Calculated properties

[r2SCAN+rVV10] Cu2Se3 (#62), NSP calculation: crystal density = 5.93 g/cc, cohesive energy = 3.41 eV/atom, N(EF) = 0.535 per eV per atom
[r²SCAN] SrCl2 (#136): crystal density = 2.61 g/cc, energy above the convex hull of competing phases = 50 meV/atom, cohesive energy = 4.27 eV/atom; vs expt.: SrCl2 (Fm-3m): cohesive energy 4.23 eV per atom (heats of formation); SrCl2 (cubic, Fm-3m): density 3.05 g/cm³
[r²SCAN] RhSbTe (P213): crystal density = 8.73 g/cc, energy above the convex hull of competing phases = -59 meV/atom, cohesive energy = 3.97 eV/atom; vs expt.: RhSbTe (pyrite type): density 8.96 g/cm³ (298 K, X-ray density)
[r²SCAN] Si3P2H6 (I213): crystal density = 1.04 g/cc, energy above the convex hull of competing phases = 10 meV/atom, cohesive energy = 3.23 eV/atom
[r²SCAN] Ge2Si (Imma): crystal density = 4.40 g/cc, energy above the convex hull of competing phases = 8 meV/atom, cohesive energy = 4.13 eV/atom
[r2SCAN+rVV10] Cu3Cr2F17 (C2/m): crystal density = 4.06 g/cc, energy above the convex hull of competing phases = 38 meV/atom, cohesive energy = 3.73 eV/atom
[r²SCAN] HfNbFe3Rh (#186): crystal density = 10.30 g/cc, energy above the convex hull of competing phases = 91 meV/atom, cohesive energy = 5.61 eV/atom, N(EF) = 0.54 per eV per atom
[r2SCAN+rVV10] SiO2 (#3): crystal density = 1.99 g/cc, energy above the convex hull of competing phases = 34 meV/atom, cohesive energy = 6.53 eV/atom; vs expt.: SiO2 (phase not stated): cohesive energy 6.41 eV per atom; SiO2 (α): density 2.6 g/cm³
[r²SCAN] ZrNbMoN5 (#36): crystal density = 5.47 g/cc, energy above the convex hull of competing phases = 87 meV/atom, cohesive energy = 6.18 eV/atom
[r2SCAN+rVV10] MgSiO2(TeO3) (Pbcn): crystal density = 3.70 g/cc, energy above the convex hull of competing phases = 64 meV/atom, cohesive energy = 5.24 eV/atom
[r2SCAN+rVV10] ZrVSbO7 (#11): crystal density = 4.29 g/cc, energy above the convex hull of competing phases = -16 meV/atom, cohesive energy = 5.93 eV/atom
[r²SCAN] NbPt3Si (#129): crystal density = 14.95 g/cc, energy above the convex hull of competing phases = 32 meV/atom, cohesive energy = 6.38 eV/atom, N(EF) = 0.36 per eV per atom
[r²SCAN] BaMn3Se4 (#62): crystal density = 4.55 g/cc, energy above the convex hull of competing phases = 79 meV/atom, cohesive energy = 3.96 eV/atom
[r2SCAN+rVV10] YMoSe3 (#2): crystal density = 5.92 g/cc, energy above the convex hull of competing phases = 98 meV/atom, cohesive energy = 5.03 eV/atom, N(EF) = 0.11 per eV per atom
[r2SCAN+U] LiCa2CuNi6O16 (P1): crystal density = 4.11 g/cc, energy above the convex hull of competing phases = 93 meV/atom
[r2SCAN+U+rVV10] BiPdO3 (#15): crystal density = 9.42 g/cc
[r2SCAN+rVV10] Cu2NiWS6 (#194): crystal density = 5.67 g/cc, energy above the convex hull of competing phases = 171 meV/atom, cohesive energy = 4.36 eV/atom, N(EF) = 0.18 per eV per atom
[r²SCAN] GeP2 (Pbam): crystal density = 3.29 g/cc, cohesive energy = 3.57 eV/atom
[r²SCAN] Mn2FeGe (#123): crystal density = 7.53 g/cc, energy above the convex hull of competing phases = 28 meV/atom, cohesive energy = 3.86 eV/atom, N(EF) = 0.59 per eV per atom
[r2SCAN+rVV10] Co2RhGa2 (#139): crystal density = 9.65 g/cc, energy above the convex hull of competing phases = 37 meV/atom, cohesive energy = 4.72 eV/atom, N(EF) = 0.62 per eV per atom
[r²SCAN] Ca3TiO5 (Immm), no spin: crystal density = 3.54 g/cc, cohesive energy = 6.03 eV/atom
[r2SCAN+rVV10] LuAg3Br6 (#15): crystal density = 5.75 g/cc, energy above the convex hull of competing phases = 31 meV/atom, cohesive energy = 3.35 eV/atom
[r²SCAN] TaReC (#129): crystal density = 16.97 g/cc, energy above the convex hull of competing phases = 2 meV/atom, cohesive energy = 8.21 eV/atom, N(EF) = 0.32 per eV per atom
[r2SCAN+U] V3(PO4)2 (#212): crystal density = 4.21 g/cc, energy above the convex hull of competing phases = 32 meV/atom
[r2SCAN+U] Ni5GeO4(BO3)2 (P21/c): crystal density = 5.46 g/cc
[PBEsol] TiNb3VTe2Se6 (#194): crystal density = 6.91 g/cc, N(EF) = 0.30 per eV per atom
[r²SCAN] In2TaO5 (C2/c): crystal density = 7.43 g/cc, energy above the convex hull of competing phases = 103 meV/atom, cohesive energy = 5.63 eV/atom
[r2SCAN+U] Li2VO2F (#63): crystal density = 3.72 g/cc, energy above the convex hull of competing phases = 66 meV/atom
[r²SCAN] Mg2ZnO3 (#164): crystal density = 4.75 g/cc, energy above the convex hull of competing phases = 34 meV/atom, cohesive energy = 4.73 eV/atom
[r²SCAN] W4Si (I4/m): crystal density = 16.75 g/cc, energy above the convex hull of competing phases = 127 meV/atom, cohesive energy = 7.28 eV/atom, N(EF) = 0.27 per eV per atom
[r²SCAN] PdAgGa2 (#129): crystal density = 8.58 g/cc, energy above the convex hull of competing phases = 25 meV/atom, cohesive energy = 3.48 eV/atom, N(EF) = 0.32 per eV per atom
[r2SCAN+U] Fe3GaO6 (Pna21): crystal density = 5.22 g/cc, energy above the convex hull of competing phases = 15 meV/atom